Calculated properties

the reaction H2* → 2 H* on Mo(110) precovered with 2.3 C6H6 per nm², 1.75 nm² cell; RPBE//rev-vdW-DF2 (remark: the clean surface's cell may differ in width); energy of the transition state less that on the clean surface, both relative to the gas: 0.03 eV
the reaction Ru(EtCp)2* → Ru(cyclo[C(CHCH3)CHCHCHCH])(EtCp)* + H* on Ru(0001) precovered with 1.3 (EtCp) per nm², 1.59 nm² cell; RPBE//rev-vdW-DF2; energy of the transition state less that on the clean surface, both relative to the gas: 0.78 eV